DFT results

compound  space group  case  functional  standard deviation of the carbon adsorption energy over the BEEF-vdW ensemble [eV]  BEEF-vdW ensemble standard deviation of the CH<sub>3</sub> adsorption energy [eV]  standard deviation of E<sub>ads</sub>(C) − E<sub>ads</sub>(CH<sub>3</sub>) over the BEEF-vdW ensemble [eV]
Pd<sub>5</sub>Se<sub>4</sub>  P2  (111) slab  the study of adsorption in BEEF-vdW (on RPBE's structures)  0.22  0.17  0.36